Computed values

Within DFT-r2SCAN, Sr2Fe3PoO6 [Fmm2, #42] is found to have a magnetic moment of 0.0 μ_B/atom.
Within DFT-HSE06, Cs4CI3 [R-3m] is found to have a calculated direct gap Eg^dir of 3.45 eV.
Within DFT-HSE06, Sr5Be10Sc4O21 [Imm2, #44] is found to have a calculated direct gap Eg^dir of 2.92 eV.
PbW2O6 [C2/c] (no spin) was studied in DFT-r2SCAN, where its density equals 9.58 g/cc, its cohesive energy Ec equals 5.99 eV/atom and its DOS(EF) equals 0.204 per eV per atom.
The (10-10) surface plane of ZnMnO2 [P3m1, #156] was studied in r2SCAN+U, where its surface energy per unit area equals 1.1 J m-2.
BiScIrO6 [P321, #150] was studied in r2SCAN+rVV10, where its formation energy equals -1.8 eV/atom.
MnPd4H [C222, #21] was studied in DFT-r2SCAN, where its bulk modulus B0 equals 160 GPa.
Within RPBE against the same mixture relaxed again, Sc6Co8Ir8Si7 [Fm-3m] (compare: mixture) is found to have an energy above the competing-phase mixture (RPBE) of 53 meV atom⁻¹.
LiSi2O3N [Pc, #7] was studied in DFT-r2SCAN, where its formation energy equals -2.4 eV/atom.
Within DFT-r2SCAN, the (110) surface plane of Mn4CoGa [P4_2/mmc, #131] is found to have a work function of 4.5 eV.
NaMnMoO4F [C2/c, #15] was studied in DFT-HSE06, where its calculated direct gap Eg^dir equals 3.31 eV and its calculated band gap including spin-orbit coupling equals 3.24 eV.
Ba3Re2O7 [Cmcm, #63] was studied in DFT-HSE06, where its average volume per atom equals 14 Å³/atom.
Mo5P3 [P21/m] was studied in r2SCAN+rVV10, where its formation energy equals -0.4 eV/atom.
Within DFT-r2SCAN, MnNiSi [Pnma, #62] is found to have a largest local moment of 3.17 μB, a magnetization of 0.99 T, an absolute value of the spin polarization at EF of 13 % and a min(E_non-FM) − EFM of 53 meV per magnetic atom. In the lab, MnNiSi (Pnma) shows a saturation moment per atom of 0.773 μB (300 K, at 20 kOe).
Within DFT-HSE06, Ge2ON2 [Pnma, #62] is found to have a calculated band gap of 2.4 eV.
LaCoHf2N4 [C2/m] was studied in DFT-r2SCAN (remark: the magnetic order is undecided), where its largest local moment equals 1.75 μB, its magnetization equals 0.00 T, its absolute value of the spin polarization at EF equals 0.00 % and its min(E_non-FM) − EFM equals -1 meV per magnetic atom.
CoNi6Ga [P4/mmm] was studied in DFT-r2SCAN, where its elastic shear modulus equals 95 GPa and its elastic modulus (E) equals 249 GPa.
Sc2B4O9 [Pc] (no spin) was studied in DFT-r2SCAN, where its formation energy equals -2.9 eV/atom.
Within DFT-r2SCAN, PbMoO4 [P-1, #2] is found to have a density of 6.68 g/cc, an energy relative to the most stable decomposition products of 67 meV atom⁻¹ and a cohesive energy Ec of 5.21 eV/atom. In experiments on PbMoO4 (I41/a), the density is 6.92 g/cm³ (293 K).
W2RhZn [Pmma] was studied in DFT-r2SCAN, where its density equals 15.07 g/cc, its energy relative to the most stable decomposition products equals 71 meV atom⁻¹, its cohesive energy Ec equals 5.88 eV/atom and its DOS(EF) equals 0.49 per eV per atom.
KNa3Cr4Te8 [R-3m, #166] was studied in DFT-HSE06, where its calculated direct gap Eg^dir equals 1.06 eV.
KAl2SbO6 [Pna21] was studied in DFT-r2SCAN, where its magnetic moment equals 0.0 μ_B/atom.
Y2Mg3P4 [P2/m, #10] was studied in r2SCAN+rVV10, where its calculated band gap equals 0.0 eV.
Within DFT-r2SCAN, Mg3NbO5 [C2/m] is found to have a formation energy of -2.9 eV/atom.